formula & space group & case & theory & remark & surface energy [J/m2] \\
\hline
TaCo3 & I4/mmm & (100) surface, 3.6 Å film & HISS & doubtful: it includes the strain energy of another functional's geometry & 1.78 \\
Co-Ni compound Co3Ni & I4/mmm, #139 & (100) facet, 3.5 Å film & PBEsol & - & 2.85 \\
Ti-Co compound Ti6Co7 & R-3m, #166 & (10-11) facet, 4.0 Å film & MEAM (force field) & - & 2.71 \\
Zn3SeTe2(010) slab & Cc, #9 & 12.6 Å film & GAM & doubtful: it includes the strain energy of another functional's geometry & 0.23 \\
GaInCu2Se2Te2(100) slab & C2, #5 & 14.7 Å film & r2SCAN & - & 0.63 \\
Ti4RuCoCu2 & P4mm & (110) surface, 10.8 Å film & PET-OMat-S (machine-learned potential) & - & 1.79 \\
Ga2PAs & Pca21 & (110) surface, 9.6 Å film & HSE06 & - & 0.73 \\
hafnium platinum nickel silicide (Hf2PtNiSi2) & R3m, #160 & (11-20) facet, 6.3 Å film & PET-OMat-S+D3(BJ) (machine-learned potential) & - & 2.50 \\
Ca-Rh-Bi compound CaRhBi & Pnma, #62 & (010) facet, 7.0 Å film & r2SCAN & - & 0.93 \\
TiAs (titanium arsenide) & P213, #198 & (001) facet, 12.5 Å film & PBEsol & - & 1.42 \\
yttrium chromium oxide (YCr2O6) & P-31m, #162 & (11-20) facet, 9.8 Å film & PET-OMat-S (machine-learned potential) & - & 0.33 \\
CaTiF6 (calcium hexafluorotitanate) & Fm-3m, #225 & (110) facet, 11.6 Å film & SCAN & doubtful: it includes the strain energy of another functional's geometry & 0.59 \\
Y-Ti-Co compound YTi2Co3 & P4/mmm, #123 & (110) facet, 8.4 Å film & r²SCAN+rVV10 & - & 1.92 \\
Pt-Pd-Ni compound Pt3PdNi4 & P4mm, #99 & (110) facet, 7.6 Å film & r2SCAN & doubtful & 2.16 \\
Ni-Au compound NiAu5 & C2/m, #12 & (100) facet, 8.7 Å film & PET-OMat-S (machine-learned potential) & - & 0.79 \\
Zr4AuIn3 & P4/mmm & (110) surface, 8.8 Å film & PBEsol & - & 1.48 \\
IrAl2 & Cmcm & (001) surface, 23.1 Å film & MACE-MPA-0 (machine-learned potential) & - & 1.41 \\
NbSrNO2(100) slab & I4cm, #108 & 5.5 Å film & r2SCAN & - & 1.12 \\
La2OSe2(100) slab & Cmc21, #36 & 6.2 Å film & SevenNet-l3i5 (machine-learned potential) & - & 0.77 \\
CuAl2Se4 & I-42m & (101) surface, 4.8 Å film & HSE06 & doubtful: it includes the strain energy of another functional's geometry & 0.44 \\
Sr-Ir-In compound SrIr2In2 & I4/mmm, #139 & (100) facet, 9.0 Å film & r2SCAN & - & 1.07 \\
Ta-Nb-Mo compound Ta4Nb4Mo & I4/mmm, #139 & (110) facet, 13.8 Å film & rev-vdW-DF2 & doubtful: it includes the strain energy of another functional's geometry & 2.50 \\
Ti2CO(110) slab & I41/amd, #141 & 7.5 Å film & HSE06 & doubtful: it includes the strain energy of another functional's geometry & 2.84 \\
Ba2YS3 & P-3m1 & (10-10) surface, 14.4 Å film & r²SCAN+rVV10 & - & 0.90 \\
pyrite-type GeN2 & Pa-3 & (001) surface, 4.7 Å film & r2SCAN & - & 1.82 \\
hafnium molybdenum nitride (Hf5MoN6) & P-62m, #189 & (10-10) facet, 4.6 Å film & r2SCAN & - & 2.67 \\
NiF3 & R-3 & (11-20) surface, 12.0 Å film & r2SCAN & doubtful: the cells may be in different spin or electronic states, so their differences needn't come from the stated change & 0.88 \\
AgBa2SbO6(100) slab & I4/m, #87 & 8.4 Å film & MACE-MPA-0 (machine-learned potential) & - & 0.72 \\
PbZrF6 (lead hexafluorozirconate) & Cmme, #67 & (110) facet, 12.5 Å film & PBEsol & - & 0.32 \\
chromium nickel phosphide (CrNiP) & Pnma, #62 & (010) facet, 3.5 Å film & PET-OMat-S (machine-learned potential) & not the ground state & 1.92 \\
Cr-Pd compound CrPd4 & I4/m, #87 & (110) facet, 8.6 Å film & HISS & not the ground state; doubtful: it includes the strain energy of another functional's geometry & 1.55 \\
Pd-Ni compound PdNi2 & P-3m1, #164 & (10-11) facet, 8.8 Å film & PBEsol & - & 2.12 \\